{"formula": "FeSbSe", "sg": "P21/c", "case": "self-trapped electron", "xc": "DFT-r2SCAN", "remark": "no self-trapped carrier was found", "self-trapping energy [eV]": 0.00}
{"formula": "ordered ZnGe0.5Si0.5N2", "sg": "P21, No. 4", "case": "self-trapped hole", "xc": "DFT-r2SCAN", "remark": "no self-trapped carrier was found", "self-trapping energy [eV]": 0.00}
{"formula": "BiI3", "sg": "P-31m, No. 162", "case": "self-trapped hole", "xc": "r²SCAN+rVV10", "self-trapping energy [eV]": 0.34, "Et − Ev [eV]": 1.10, "distortion energy E_dist [eV]": 0.76}
{"formula": "barytocalcite Ba0.5Ca0.5CO3", "case": "self-trapped hole", "xc": "DFT-r2SCAN", "self-trapping energy [eV]": 0.83, "Et − Ev [eV]": 2.05, "distortion energy E_dist [eV]": 1.22, "activation energy for hopping [eV]": 0.22}
{"formula": "GaF3", "sg": "R-3c", "case": "self-trapped electron", "xc": "DFT-r2SCAN", "remark": "no self-trapped carrier was found", "self-trapping energy [eV]": 0.00}
{"formula": "ScInS3", "sg": "Cmc21", "case": "self-trapped hole", "xc": "r²SCAN+rVV10", "remark": "no self-trapped carrier was found", "self-trapping energy [eV]": 0.00}
{"formula": "O3-RhNaO2", "sg": "R-3m, No. 166", "case": "self-trapped electron", "xc": "DFT-r2SCAN", "self-trapping energy [eV]": 0.19, "trap level below the conduction band edge [eV]": 1.01, "distortion energy E_dist [eV]": 0.82}
{"formula": "C28H22N2O18Sm2", "sg": "P-1, No. 2", "case": "self-trapped electron", "xc": "r²SCAN+rVV10", "remark": "the carrier may be free", "self-trapping energy [eV]": 0.46, "trap level below the conduction band edge [eV]": 1.08, "distortion energy E_dist [eV]": 0.62}
{"formula": "tetragonal WCaO4", "case": "self-trapped hole", "xc": "DFT-r2SCAN", "self-trapping energy [eV]": 0.46, "Et − Ev [eV]": 1.58, "distortion energy E_dist [eV]": 1.12}
{"formula": "HoAsO4", "sg": "I41/amd", "case": "self-trapped electron", "xc": "DFT-r2SCAN", "self-trapping energy [eV]": 0.77, "trap level below the conduction band edge [eV]": 3.09, "distortion energy E_dist [eV]": 2.32, "activation energy for hopping [eV]": 0.77}
{"formula": "GaNaO2", "sg": "Pna21, No. 33", "case": "self-trapped hole", "xc": "DFT-r2SCAN", "self-trapping energy [eV]": 0.68, "Et − Ev [eV]": 1.86, "distortion energy E_dist [eV]": 1.18}
{"formula": "TaI2Cl3", "sg": "P-1, No. 2", "case": "self-trapped hole", "xc": "r²SCAN+rVV10", "self-trapping energy [eV]": 0.36, "Et − Ev [eV]": 1.09, "distortion energy E_dist [eV]": 0.73}
{"formula": "Rb2Se2", "sg": "P-62m, No. 189", "case": "self-trapped hole", "xc": "r²SCAN+rVV10", "self-trapping energy [eV]": 0.23, "Et − Ev [eV]": 0.67, "distortion energy E_dist [eV]": 0.44, "activation energy for hopping [eV]": 0.11}
{"formula": "CdMg2S3", "sg": "Fdd2, No. 43", "case": "self-trapped hole", "xc": "DFT-r2SCAN", "self-trapping energy [eV]": 0.05, "Et − Ev [eV]": 1.22, "distortion energy E_dist [eV]": 1.17}
{"formula": "SnAu2K2S4", "sg": "P-1, No. 2", "case": "self-trapped electron", "xc": "r²SCAN+rVV10", "self-trapping energy [eV]": 0.16, "trap level below the conduction band edge [eV]": 0.88, "distortion energy E_dist [eV]": 0.72}
{"formula": "SnCaF6", "sg": "R-3, No. 148", "case": "self-trapped electron", "xc": "DFT-r2SCAN", "self-trapping energy [eV]": 1.31, "trap level below the conduction band edge [eV]": 3.44, "distortion energy E_dist [eV]": 2.13}
{"formula": "Cu2SiSeS2", "sg": "Imm2, No. 44", "case": "self-trapped hole", "xc": "DFT-r2SCAN", "remark": "no self-trapped carrier was found", "self-trapping energy [eV]": 0.00}
{"formula": "AuCuSe4", "sg": "P21/m, No. 11", "case": "self-trapped hole", "xc": "DFT-r2SCAN", "remark": "no self-trapped carrier was found", "self-trapping energy [eV]": 0.00}
{"formula": "ZrSrF6", "sg": "Cmme, No. 67", "case": "self-trapped electron", "xc": "DFT-r2SCAN", "self-trapping energy [eV]": 1.41, "trap level below the conduction band edge [eV]": 2.98, "distortion energy E_dist [eV]": 1.57, "activation energy for hopping [eV]": 0.42}
{"formula": "PdSeO3", "sg": "C2/m, No. 12", "case": "self-trapped electron", "xc": "r²SCAN+rVV10", "remark": "no self-trapped carrier was found", "self-trapping energy [eV]": 0.00}
{"formula": "monoclinic Bi2Te4O11", "case": "self-trapped electron", "xc": "DFT-r2SCAN", "self-trapping energy [eV]": 0.90, "trap level below the conduction band edge [eV]": 2.83, "distortion energy E_dist [eV]": 1.93, "activation energy for hopping [eV]": 0.70}
{"formula": "Li2GeF6", "sg": "P42/mnm", "case": "self-trapped electron", "xc": "DFT-r2SCAN", "self-trapping energy [eV]": 1.80, "trap level below the conduction band edge [eV]": 4.26, "distortion energy E_dist [eV]": 2.46, "activation energy for hopping [eV]": 1.05}
{"formula": "anorpiment (As2S3)", "case": "self-trapped hole", "xc": "r²SCAN+rVV10", "remark": "no self-trapped carrier was found", "self-trapping energy [eV]": 0.00}
{"formula": "As2SO6", "sg": "P21212, No. 18", "case": "self-trapped hole", "xc": "r²SCAN+rVV10", "self-trapping energy [eV]": 0.54, "Et − Ev [eV]": 2.64, "distortion energy E_dist [eV]": 2.10}
{"formula": "Ruddlesden–Popper Sr3Ti2O7", "sg": "I4/mmm", "case": "self-trapped electron", "xc": "DFT-r2SCAN", "remark": "no self-trapped carrier was found", "self-trapping energy [eV]": 0.00}
{"formula": "CsSbF4", "sg": "Pbam, No. 55", "case": "self-trapped electron", "xc": "DFT-r2SCAN", "self-trapping energy [eV]": 1.92, "trap level below the conduction band edge [eV]": 4.97, "distortion energy E_dist [eV]": 3.05}
{"formula": "HfRbF5", "sg": "Cmce, No. 64", "case": "self-trapped hole", "xc": "DFT-r2SCAN", "self-trapping energy [eV]": 2.23, "Et − Ev [eV]": 5.47, "distortion energy E_dist [eV]": 3.24}
{"formula": "Hg2MgS3", "sg": "Imm2, No. 44", "case": "self-trapped electron", "xc": "r²SCAN+rVV10", "remark": "no self-trapped carrier was found", "self-trapping energy [eV]": 0.00}
{"formula": "GaCa6N5", "sg": "P63/mcm, No. 193", "case": "self-trapped hole", "xc": "DFT-r2SCAN", "self-trapping energy [eV]": 0.24, "Et − Ev [eV]": 0.68, "distortion energy E_dist [eV]": 0.44}
{"formula": "BaSe2", "sg": "C2/c", "case": "self-trapped hole", "xc": "r²SCAN+rVV10", "self-trapping energy [eV]": 0.01, "Et − Ev [eV]": 0.28, "distortion energy E_dist [eV]": 0.27}
{"formula": "Bi2AsS2", "sg": "C2/m, No. 12", "case": "self-trapped electron", "xc": "r²SCAN+rVV10", "remark": "no self-trapped carrier was found", "self-trapping energy [eV]": 0.00}
{"formula": "low-temperature monoclinic BiPO4", "case": "self-trapped electron", "xc": "DFT-r2SCAN", "self-trapping energy [eV]": 0.56, "trap level below the conduction band edge [eV]": 1.97, "distortion energy E_dist [eV]": 1.41, "activation energy for hopping [eV]": 0.35}